Within vdW-DF-cx, CuI [Pmm2] is found to have a formation energy from the elements of -0.01 eV per atom. In experiments on CuI (marshite, F-43m), the formation enthalpy is -67.8 kJ/mol (298 K).